Simulation summary

Task: estimate the optB88-vdW result for gallium germanide (Ga₃Ge₂) in R3̄m (constrained to the Sn₃Ge₂ lattice) (remark: doubtful: a control may not isolate what it is meant to, or may not be quite as described).
Answer: density of states within about 0.2 eV of the Fermi level 0.372 states/eV per atom